Formula; Symmetry; Case; Method; Remark; Result
amorphous InGaZnO4 surface carrying 6.9 × 10¹⁴ OH/cm²; -; band of the O-H stretch of OH bonded to Ga and In (one mode per cell) at the reacting site before the step O-H* + SiH3(NiPr2) → O-SiH3* + HNiPr2, cell area 1.2 nm²; rev-vdW-DF2; one small patch, and a learned potential made the glass; average length of the stretching bonds 0.975 Å
borosilicate glass with an atomic ratio B:Si = 4:15 (modeled as Si30B8O72); -; reaction B-O + H2 → B-H + H-O of one molecule with one B-O bond, one typical scissile bond of 1.37 Å, first coordination shell of the attacked B: 3 O, of the leaving O: 1 B and 1 Si subtending 118°; r2SCAN+rVV10; the glass is a bond-switching model; ZPE correction to the energy of the reactant complex (relative to the isolated molecule and pristine glass) 0.14 eV
amorphous In-Zn-O with In:Zn = 1:3; -; "O atom (bonded to 4 Zn; 3.59 Å from the defect) at interstitial H (charge -1; as a hydroxyl; nearest metals Zn at 2.5 Å, Zn at 2.6 Å, Zn at 2.7 Å, Zn at 2.7 Å and In at 2.9 Å)"; r2SCAN; "not checked against measurements; a learned potential made the glass; it may ionize in a larger cell; metals trap two of the electrons, and in HSE06 such forms are almost never as stable as charge +1; includes a lasting rearrangement of the glass; without the cell's charged background, about 0.2 eV higher per unit of positive charge; with the core hole its sign may differ"; "O 1s binding energy shift in the initial-state approximation, relative to the O mean in the pristine film 0.04 eV; O 1s binding energy shift without final-state effects, relative to the same atom in the absence of the defect 0.02 eV"
HfO2/nitrided SiO2 on Si(001); -; model's only Hf atom bonded to eight O in the amorphous HfO2 in a stack; PBEsol on HSE06 geometries; "atoms' shifts narrowly missed their lab check; one small model of the interface; the frozen core made Hf's shifts 21% too large in test molecules"; Hf 4f binding energy shift in the initial-state approximation, relative to the average binding energy in the interior of the amorphous HfO2 0.17 eV
Ge-Ge bond-breaking attack of NH2O⁻(aq) on the GeH(OH)2-GeH3 cluster model of germanium; -; 1 M etchant, 3 more waters treated explicitly, associative channel; B3LYP-D4/C-PCM; "this method missed its lab check; ωB97M-V's barriers for Ge and SiGe are far above those from measured etch rates"; Gibbs free energy increase at 25 °C between the two points that define the ωB97M-V barrier 76.0 kJ/mol
SiO2/4H-SiC(11-20); -; "Si atom (bonded to 2 O at 1.64 to 1.68 Å, 1 C at 1.94 Å and 1 Si at 2.52 Å; 1.5 Å from the defect's centre; 0.9 Å into the amorphous SiO2 from the interface) at an O vacancy (charge 0; 2.2 Å into the amorphous SiO2 from the interface) in a stack"; PBEsol ΔSCF on HSE06 geometries; "atoms' shifts narrowly missed their lab check; one small model of the interface; the frozen core made Si's shifts 12% too large in test molecules"; "Si 2p binding energy shift with respect to the same atom without the defect -0.39 eV; initial-state contribution to the Si 2p core-level shift relative to the same atom without the defect 0.07 eV; final-state term of ΔE_B(Si 2p) relative to the same atom in the defect-free model -0.46 eV"
Nb; Im-3m; vacancy-mediated yttrium diffusion, substitutional on the Nb site, paired with V_Nb; r2SCAN; this method missed its lab check on differences between solutes; "E_a for diffusion, equilibrium c_v 2.74 eV; activation energy of diffusion at a fixed vacancy concentration -0.05 eV"
gaseous AlMe2(StBu); -; name: (tert-butanethiolato)dimethylaluminium; binary-encounter-Bethe (BEB) theory on G0W0 levels//ωB97X-D3(BJ); not checked against measurements; "electron-impact ionisation rate coefficient for Maxwellian electrons at kT = 2 eV 7.8e-16 m³/s; electron-impact ionisation rate coefficient for Maxwellian electrons at kT = 3 eV 6e-15 m³/s; electron-impact ionisation rate coefficient for Maxwellian electrons at kT = 5 eV 3.8e-14 m³/s; electron-impact ionisation rate coefficient for Maxwellian electrons at kT = 10 eV 1.9e-13 m³/s"
GaAl3P4; P-43m; beryllium substitutional on gallium, ordered alloy; HSE06 + a hydrogenic model with r2SCAN's band mass; not checked against measurements; "acceptor level (0/1-) above E_v 0.12 eV; acceptor level (0/1-) below E_c 2.19 eV"
θ-TaN(0001) with a full layer of NH in the next N sites and adsorbed CHF3; -; molecular adsorption, coverage 1.12 nm⁻²; rev-vdW-DF2; "not checked against measurements; an idealized termination"; adsorbate binding energy E_b (more negative = stronger binding) -0.22 eV
a single Ga adatom on Pt(100); -; -; transition-state theory on r2SCAN+rVV10; "this method missed its lab check on barriers; the prefactor is assumed, and may be tenfold off"; "rate constant k_ex(25 °C) per path for exchange with a surface atom 330 s⁻¹; rate constant k_ex(100 °C) per path for exchange with a surface atom 39000 s⁻¹; rate constant k_ex(250 °C) per path for exchange with a surface atom 8.7e+06 s⁻¹; rate constant k_ex(400 °C) per path for exchange with a surface atom 1.8e+08 s⁻¹"
AlN(10-10) with every surface Al capped by one OH and every surface N by one H; -; reaction O-H* + ZnEt2 → O-ZnEt* + C2H6 (first ligand exchange), 0.93 nm² supercell; transition-state theory on HSE06-D3(BJ)//r2SCAN+rVV10; r2SCAN+rVV10 missed its lab check on barriers; "lg(k/s⁻¹) for passage over the barrier from the adsorbed state at 100 °C 4.6; lg(k/s⁻¹) for passage over the barrier from the adsorbed state at 200 °C 6.5; lg(k/s⁻¹) for passage over the barrier from the adsorbed state at 300 °C 7.7; lg(k/s⁻¹) for passage over the barrier from the adsorbed state at 400 °C 8.6"
Ca5Zr4O13; Cmc2_1; -; HSE06 on r2SCAN+rVV10 geometries; -; calculated band gap E_g 5.72 eV
Ti5Si3; P6_3/mcm; calcium substitutional on titanium, lowest-energy inequivalent site, rich limits bounded by the elemental phases or spontaneous vacancy formation, competing compounds not considered; PBEsol on r2SCAN geometries; not checked against measurements; "dissolution energy of Ca from bulk Ca (Ti-rich) 1.99 eV; dissolution energy of Ca from bulk Ca (Si-rich) 0.65 eV"
reactant complex (RC) for the insertion reaction TaI5 + GeH2 → Ta(GeH2I)I4 in the gas phase; -; spin singlet; ωB97X-D3(BJ); -; "entropy change from the isolated reactants at 298 K and 1 bar -156.6 J/(mol K); length of the additional Ta-H bond between the two reactants 1.92 Å; MBO(Ta–H) for the additional bond between reactants 1 and 2 0.44; Hirshfeld charge of the first reactant fragment 0.04 e"
bare NiO(100); -; etch step COF2(g) → COF (on 1 Ni and 1 O) + F (on 2 Ni), with the surface's Ni-O parted (COF2 breaking its C-F bond), 1.38 nm² cell; r2SCAN+rVV10; "not checked against measurements; no Hubbard U"; energy of the product relative to the separated reactants -0.54 eV
surface reaction Ir(CH2CHCH)(CO)3_ads → Ir(CO)3_ads + CH2CHCH_ads over Ir(211); -; -; harmonic transition-state theory on RPBE//rev-vdW-DF2; -; "decadic logarithm of the forward rate coefficient in s⁻¹ at 200 °C 10.6; decadic logarithm of the forward rate coefficient in s⁻¹ at 300 °C 11.0; decadic logarithm of the forward rate coefficient in s⁻¹ at 400 °C 11.2; lg(k_rev/s⁻¹) at 300 °C, site-normalised, unit coverages -4.1"
dimerized Si(100)-(2×1) with one terminal Si-Cl bond per dimer atom; -; "etch step Cl2(g) → Cl (held as an anion, near the surface but with no covalent bond to it) + Cl (on the site's own Si and its neighbour Si), with the surface's Si-Si (the named bond) parted (the first reaction of Cl2 near the Si-Si dimer bond of (*Si)2(*SiCl)SiCl; biaxially strained by -2%), 1.14 nm² surface cell"; r2SCAN+rVV10; so low a frequency is only rough; lower bound on the imaginary frequency of the transition state 89 cm^-1
Ge(110):H (1 ML H on the top Ge atoms) after adsorption of 8.8 O per nm²; -; removal of one surface atom as GeO(g), 1.36 nm² surface cell; rev-vdW-DF2//r2SCAN+rVV10; "not checked against measurements; an upper bound"; energy cost of removal at the easiest site found, with any ligands abstracted from the surface 3.36 eV
HfZrO4; Pc; carbon substitutional on oxygen paired with a gallium substitutional on hafnium, polar orthorhombic phase, Hf and Zr in alternate (001) planes, charge +3, at a 3-fold site of O, C1 symmetry, local vibrational mode: the 4th highest of 4; r2SCAN; "its lab check passed, but had no case like this; the structure may be metastable in r2SCAN; may lie within the host's longitudinal optical band"; ¹²C→¹³C isotope shift of the harmonic frequency for the defect's C atom -4.6 cm^-1
t-Hf0.5Zr0.5O2:Ca (P42/nmc) with 6.25% Ca on the cation sublattice and 3.12% charge-compensating V_O on the O sublattice; -; in-plane cell vectors of the polar phase's (111) plane scaled by +2% biaxial strain, own orientation of lowest energy, one special quasi-random Hf15Zr15Ca2O62 cell; r2SCAN+rVV10; "this method missed its lab check; the tetragonal cell is distorted, and is tetragonal only on average"; energy relative to the polar o-phase (Pca2_1) film -25.3 meV per formula unit
Se-site Ru in free-standing 2H-MoSe2 single layer; -; -; HSE06; such sites, shapes and spins missed their lab check; "N_↑ − N_↓ (q = +1) 3 μB; nearest-neighbor distance of the Ru atom (to Mo) in the +1 charge state 2.63 Å; net Bader charge of Ru in the +1 charge state 0.17 e; N_↑ − N_↓ (q = 0) 2 μB; nearest-neighbor distance of the Ru atom (to Mo) in the 0 charge state 2.64 Å; net Bader charge of Ru in the 0 charge state 0.03 e"
amorphous SiO2 (OH/Si = 1/6, modeled as Si36O75H6); -; reaction Si-O + CH3OH → Si-OCH3 + H-O of one molecule with one Si-O bond, attack on the Si of an SiO4 unit at one 1.63 Å bond chosen for a low saddle point, leaving O shared by 2 Si with a bridging angle of 138°; PBE0-D3(BJ) on r2SCAN+rVV10 geometries; "not checked against measurements; the glass is a bond-switching model"; pre-reactive complex energy relative to the separated reactants (free molecule and empty glass) -0.57 eV
the reaction H2* → 2 H* on Al-terminated γ-TiAl(110) precovered with 4.4 N(CH3)2 per nm²; -; 1.37 nm² cell; optB88-vdW//rev-vdW-DF2; "the same calculation in rev-vdW-DF2 missed its lab check on clean surfaces' barriers; the saddle is mainly another motion than the bond's breaking"; "reaction barrier measured from the adsorbed reactant 0.63 eV; E_a of the reverse step, with the products adsorbed apart as the reference 2.12 eV; apparent activation energy relative to the gas-phase reactant 0.53 eV"
polar orthorhombic (Pca21) HfO2 with La on 6.25% of the cation sites and compensating vacancies on 1.56% of the O sites; -; (001) film at 0% biaxial strain, one quasi-random Hf30La2O63 cell, single domain, axis 1 the long one and 3 along the polarization as counted from fluorite; r2SCAN+rVV10; not checked against measurements; "elastic modulus C11 369 GPa; elastic modulus C22 376 GPa; elastic modulus C33 378 GPa; elastic modulus C23 128 GPa; elastic modulus C13 113 GPa; elastic modulus C12 143 GPa"
corundum (Al2O3); -; calcium substitutional on aluminum paired with a zirconium substitutional on aluminum, charge +1, spin 1/2, about C1 symmetry, nucleus: Ca with 6 O at 2.06 to 2.40 Å, part of the defect, 4.08 Å from the atom with the most spin; DD-PBE0 on HSE06 geometries; the isotropic part lacks core polarization; "a_iso for calcium-43 -13.0 MHz; anisotropic ⁴³Ca hyperfine constant b (A∥ = a + 2b) -3.47 MHz"
an N vacancy near the interface of pseudomorphic Al0.25Ga0.75N on GaN(0001); -; 6.2 Å into the GaN from interface 2, the N face, (000-1), of GaN against Al0.25Ga0.75N, total charge +1, reaction: the N vacancy + H2 → 2 H on its cations; r2SCAN + harmonic transition-state theory; "one path at one site in one model; only H's modes are counted; no tunnelling; not checked against measurements"; "ratio of reverse rate constants for H and D, k_r(H)/k_r(D), at 125 °C 1.5; ratio of reverse rate constants for H and D, k_r(H)/k_r(D), at 400 °C 1.4"
NH2O⁻ attack on a SiH(GeH3)(OH)-GeH3 cluster representing SiGe with Si–Ge bond rupture in aqueous medium; -; 1 M etchant, 3 more waters treated explicitly, associative channel; LC-ωPBE-D3(BJ)/SMD//B3LYP-D4; this method missed its lab check; Gibbs energy ΔG of the post-reactive complex relative to the reactants at infinite separation (25 °C) -81.9 kJ/mol
an S vacancy with added 2 F near the interface of amorphous Al2O3 on monolayer MoS2; -; 1.5 Å into the monolayer MoS2 from interface 1; r2SCAN+rVV10; "one site in one model; a broken-symmetry spin state; includes a wider rearrangement of the stack; its depth differs with its charge; not checked against measurements"; binding energy (positive if bound) relative to 2 separate atoms of interstitial F 1.8 Å into the amorphous Al2O3 (Fermi level at the CBM of monolayer MoS2) -0.42 eV
an O vacancy with added N near the interface of amorphous HfO2 on amorphous SiO2; -; 2.7 Å into the amorphous HfO2 from interface 1; HSE06; "one site in one model; the defect moves or rebonds away from this site; this method missed its lab check"; isotropic HFCC (14N) of the atom with the largest spin population, charge state +4 47.0 MHz
ZrSi2; Cmcm; vacancy-mediated osmium diffusion, substitutional on the Zr site, bound to V_Zr, lattice parameters c < a < b; optB86b-vdW on r2SCAN geometries; "the same calculation in r2SCAN missed its lab check; an upper bound"; activation energy of diffusion at a fixed vacancy concentration 3.41 eV
hydrolytic cleavage of the germanium–oxygen bond of the GeO2 model compound Ge(OH)3-OGe(OH)3 by H3O⁺ in aqueous acid; -; 6 extra explicit H2O, [etchant] = 1 M, associative alternative to the lowest pathway found; ωB97M-V/C-PCM//B3LYP-D4; "this method missed its lab check; probably too high, as the hydronium must stay beside the bond"; activation free energy at 25 °C (largest rise from the reactants or any earlier minimum) 85.1 kJ/mol